Formula  Space group  Case  Functional  Result
Nb3Ru4Cu  I4/mmm, No. 139  under biaxial strain of -2.4% in the (001) plane  DFT-PBEsol  N(E) within ~0.2 eV of EF 0.343 states/eV per atom; E_strained − E_unstrained 19.48 meV per atom; average in-plane stress (tensile positive) -8.456 GPa
Li2AlBSe4  I-4, No. 82  -  HISS  theoretical direct band gap 3.780 eV
LaAuSe2  Pnnm, No. 58  under biaxial strain of -3% in the (010) plane  DFT-PBEsol  V/N 26.7 A^3/atom
AlB7N8  P3m1, No. 156  under biaxial strain of -1% in the (0001) plane  DFT (r2SCAN)  lowest zone-center optical phonon frequency (negative if imaginary) 133.8 cm^-1; orientation-averaged phonon thermal conductivity at 300 K 289.6 W/(m K); lattice thermal conductivity perpendicular to the c axis at 300 K 371.3 W/(m K); κL along the c axis at 300 K 126.1 W/(m K); mean κ_lat of the monoisotopic crystal at T = 300 K 393.9 W/(m K)
HfV2In4  I4/mmm  -  DFT-PBEsol  E_form 0.09 eV atom⁻¹
Ga2Al2P3Bi  P3m1, No. 156  -  r2SCAN+SOC  E_form -0.38 eV atom⁻¹
ordered Sc0.5Ga0.5N  P3m1, No. 156  -  hybrid DFT (HSE06)  theoretical direct band gap 3.471 eV
K2TlVSe4  I-42m, No. 121  under an applied pressure of 1 GPa  DFT (r2SCAN)  ΔV/V0 -4.569 %